{"compound": "TaN", "space_group": "P-62m", "system": "Ar bound to the Ta vacancy, most favorable of the nonequivalent Ta sites, Ar surrounded by 3 N and 1 Ta atoms", "method": "r2SCAN", "remark": "rough, from a coarse k-mesh", "V_rel [Å³]": 6.0}
{"compound": "binding equilibrium C6H6NO6³⁻ + [Zn(H2O)6]²⁺ ⇄ [Zn(C6H6NO6)(H2O)2]⁻ + 4 H2O (aqueous)", "system": "ligand, in any protonation state: nitrilotriacetate", "method": "LC-ωPBE-D3(BJ)/SMD//B3LYP-D4 with no outer waters", "remark": "the same calculation in ωB97M-V/SMD missed its lab check; the method's mean absolute error on like measurements is 10.4 log units", "binding constant expressed as log10 K at 25 °C": 32.0}
{"compound": "CH3OH on ethylbenzene-modified Mo(321) (1.2 ethylbenzene molecules nm⁻²)", "system": "1.67 nm² cell, PhEt: ethylbenzene", "method": "rev-vdW-DF2", "remark": "this method missed its lab check on clean surfaces", "adsorption energy, with more negative values meaning stronger binding [eV]": -0.92}
{"compound": "Si3N4", "system": "primary N recoil, β-Si3N4 lattice, threefold-axis site, 3 Si nearest neighbours, 182-atom supercell, 0 K, displacement direction [-0.96 1 -0.04 0.97], 15° from the closest bond direction, line passing 0.5 Å from the Si atom 1.7 Å ahead, one trajectory after a 42.8 eV kick", "method": "PBEsol on r2SCAN geometries", "remark": "not checked against measurements", "trajectory maximum of E_pot − E_pot(perfect crystal) [eV]": 32.01}
{"compound": "MoBr4 + SiH2Cl2 → MoHBr3 + SiHBrCl2 (gas-phase ligand exchange)", "method": "ωB97X-D3(BJ)", "length of the reacting Mo–Br bond in the first reactant [Å]": 2.36, "Mo–Br Mayer bond order in the first reactant (reacting bond)": 1.17, "Hirshfeld charge of Mo in the first reactant [e]": 0.49, "d(Si–H) of the reacting bond in the second reactant [Å]": 1.47, "Mayer bond order of the second reactant's reacting silicon–hydrogen bond": 0.94, "Hirshfeld charge of the silicon atom in the second reactant [e]": 0.35}
{"compound": "amorphous ternary oxide containing indium and zinc in a mole ratio of 5 to 1", "system": "In atom (bonded to 6 O; 3.82 Å from the defect) at an O vacancy holding two H (charge +2; as one H on metal and a hydroxyl; the missing O was bonded to 2 In and 1 Zn; nearest metals Zn at 1.9 Å, In at 2.3 Å, In at 2.5 Å, Zn at 2.7 Å and In at 3.4 Å)", "method": "LAK on r2SCAN geometries", "remark": "such values missed their lab check, which had only other elements; a learned potential made the glass", "indium-115 quadrupolar coupling C_Q [MHz]": -112}
{"compound": "amorphous AlF3 (a-AlF3)", "system": "ligand transfer F* + Al(CH3)3 → CH3* + AlF(CH3)2, which hands CH3 to a top Al atom (originally bonded to 5 F), surface unit cell of 1.39 nm²", "method": "ωB97M-V//r2SCAN+rVV10", "remark": "not checked against measurements; one site of one small amorphous model", "energy of the most strongly bound state found relative to the separated reactants [eV]": -2.54, "ΔE_rxn from the most strongly bound state found to the separated products [eV]": 2.28}
{"compound": "pristine GaN(10-10)", "system": "ordered monolayer of the alcohol C10H5F17O (R-OH → RO* + H*, R = 1H,1H,2H,2H-perfluorodecyl, H* on a surface anion)", "method": "rev-vdW-DF2", "remark": "not checked against measurements; a small difference, which magnifies errors", "incremental reaction energy per added molecule (2.03 → 2.43 nm⁻², negative if exothermic) [eV]": -2.6, "incremental reaction energy per added molecule (2.43 → 3.04 nm⁻², negative if exothermic) [eV]": -3.3}